Q: What does hybrid DFT (HSE06) give for VTe4 (P4/mcc)?
A: The computed electronic band gap is 0.00 eV.

Task: estimate the DFT (r2SCAN) result for a Co2WSi2(100) slab (I4/mmm) (7.0 Å thick film).
Answer: computed electronic band gap 0.00 eV

Q: What does hybrid DFT (HSE06) give for a La3Rh2CuIn3(10-10) slab (P-62m) (13.0 Å thick film)?
A: The computed electronic band gap is 0.00 eV.

Task: estimate the SCAN+rVV10 result for a sheet of WMoS3Se (C2/m) (1 layer).
Answer: computed electronic band gap 1.73 eV

Task: estimate the DFT (LDA) result for SrGeS3 (Pm-3m).
Answer: computed electronic band gap 0.00 eV

Q: What does evGW0@r²SCAN give for Ga6In2As7Sb (Cm)?
A: The computed electronic band gap is 0.87 eV.

Task: estimate the DFT (r2SCAN) result for the (110) surface of Ti2TaMo3 (P4mm) (4.4 Å film).
Answer: computed electronic band gap 0.00 eV

Q: What does DFT-PBEsol give for an Y5Sc4Rh4(101) slab (I4/m) (7.8 Å thick film)?
A: The computed electronic band gap is 0.00 eV.

Task: estimate the HSE06+D3(BJ) result for Ga2TeS (P6_3mc).
Answer: computed electronic band gap 1.47 eV

Task: estimate the DFT (LDA) result for a (010) slab of Ru2CuAl3 (approximately 12 Å thick, {110} in cubic notation).
Answer: computed electronic band gap 0.00 eV

Q: What does DFT-PBEsol give for a Ga3Al2PAs4(010) slab (Cm) (4.0 Å thick film)?
A: The computed electronic band gap is 1.71 eV.

Task: estimate the DFT-PBEsol result for the (001) surface of tolovkite (IrSbS) (6.0 Å thick film).
Answer: computed electronic band gap 0.31 eV